DFT results

A substitutional Os impurity at the Ru site (OsRu) in trigonal RuTa2 (P-3m1) (sublattice concentration 1/12) was studied in DFT-PBEsol, where its ΔE_sub equals -0.05 eV.
Within DFT-r2SCAN, a substitutional Se impurity at the O site (SeO) in rhombohedral CuScOS (R-3m) (sublattice concentration 1/8) is found to have a ΔE_sub of 5.19 eV.
A substitutional Nb impurity at the Mo site (Nb(Mo)) in cubic CrMoV2 (Fm-3m) (sublattice concentration 1/8) was studied in DFT-PBEsol, where its ΔE_sub equals 0.57 eV.
A substitutional Cd impurity at the Tc site (Cd(Tc)) in cubic TcV (Pm-3m) (sublattice concentration 1/16) was studied in vdW-DF3-opt2 (remark: doubtful: it includes the strain energy of another functional's geometry), where its ΔE_sub equals 2.31 eV.
Within SOGGA, a substitutional Lu impurity at the Ba site (LuBa) (8-fold site) in monoclinic dibarium titanate (sublattice concentration 1/8) (remark: doubtful: it includes the strain energy of another functional's geometry) is found to have a ΔE_sub of 0.48 eV.
Mn substituting for Li (site 1 of 2) in Li2PbF6 (R3) (1 in 8) was studied in r2SCAN+rVV10, where its ΔE_sub equals 0.26 eV.
A substitutional Co impurity at the Cu site (CoCu) in wurtz-stannite Cu2MgSiSe4 (sublattice concentration 1/8) was studied in r2SCAN+rVV10 (remark: doubtful: it includes the strain energy of another functional's geometry), where its ΔE_sub equals 0.68 eV.
Hg substituting for In in InBiTe2 (R3m) (1 in 7) was studied in DFT-HSE06, where its ΔE_sub equals 0.60 eV.
A substitutional Pt impurity at the Ru site (PtRu) in tetragonal AgRuSc4 (P4/mmm) (sublattice concentration 1/4) was studied in r2SCAN+SOC, where its ΔE_sub equals -1.00 eV.
Bi substituting for Sn (next to 1 Ge, 2 Si and 1 Sn) in Sn2GeSi2 (P-1) (1 in 12) was studied in PET-OMat-S (machine-learned potential), where its ΔE_sub equals 0.73 eV.
Ga substituting for Al in In2AlBP4 (Amm2) (1 in 4) was studied in WC (remark: doubtful: it includes the strain energy of another functional's geometry), where its ΔE_sub equals 0.48 eV.
A substitutional As impurity at the S site (AsS) (site 4 of 7) in monoclinic ordered InSe0.125S0.875 (Pm) (sublattice concentration 1/14) was studied in DFT (LDA) (remark: doubtful: it includes the strain energy of another functional's geometry), where its ΔE_sub equals 1.84 eV.
Within AM05, a substitutional Ti impurity at the vanadium site (Ti(V)) in monoclinic VAgSrO4 (P2_1/m) (sublattice concentration 1/4) (remark: doubtful: it includes the strain energy of another functional's geometry) is found to have a ΔE_sub of 0.51 eV.
A substitutional Fe impurity at the Sb site (FeSb) (next to 3 Se and 3 Te) in rhombohedral Sb2Se2Te (R3m) (sublattice concentration 1/14) was studied in SevenNet-0 (machine-learned potential) (remark: doubtful: it includes the strain energy of another functional's geometry), where its ΔE_sub equals 0.84 eV.
Within DFT-HSE06, Si substituting for Al (12-fold site) in Al3C (R-3m) (1 in 21) (remark: doubtful: it includes the strain energy of another functional's geometry) is found to have a ΔE_sub of 0.29 eV.
A substitutional Au impurity at the Pt site (AuPt) in tetragonal PtMg2SrSi (I4mm) (sublattice concentration 1/5) was studied in DFT-HSE06, where its ΔE_sub equals 0.66 eV.
Within GAM, Pb substituting for Al (8-fold site) in RuRh2Al3 (P4/mmm) (1 in 12) (remark: doubtful: it includes the strain energy of another functional's geometry) is found to have a ΔE_sub of 3.31 eV.
Within rVV10, a substitutional O impurity at the S site (OS) (site 1 of 4) in trigonal Hf4S4Se3Te (P3m1) (sublattice concentration 1/12) is found to have a ΔE_sub of -2.19 eV.
K substituting for Rb in RbMo3S3 (P63/m) (1 in 4) was studied in PET-OMat-S (machine-learned potential), where its ΔE_sub equals 0.09 eV.
Within SevenNet-0 (machine-learned potential), a substitutional Br impurity at the O site (BrO) (4-fold site) in monoclinic BaSiP2O8 (C2/m) (sublattice concentration 1/24) is found to have a ΔE_sub of 3.97 eV.
Within DFT-HSE06, a substitutional Se impurity at the S site (SeS) (2-fold site) in rhombohedral sodium metathioborate (R-3c) (sublattice concentration 1/24) is found to have a ΔE_sub of 0.64 eV.
Within DFT-r2SCAN, a substitutional S impurity at the Se site (SSe) in chalcopyrite CGSe (I-42d) (sublattice concentration 1/16) is found to have a ΔE_sub of -0.26 eV.
A substitutional Zr impurity at the Sc site (ZrSc) in orthorhombic CrScMgS4 (Imma) (sublattice concentration 1/4) was studied in PET-OMat-S (machine-learned potential), where its ΔE_sub equals 0.71 eV.
A substitutional Hf impurity at the Bi site (HfBi) in R-phase bismuth iron oxide (sublattice concentration 1/6) was studied in rSCAN (remark: doubtful: it includes the strain energy of another functional's geometry), where its ΔE_sub equals -5.84 eV.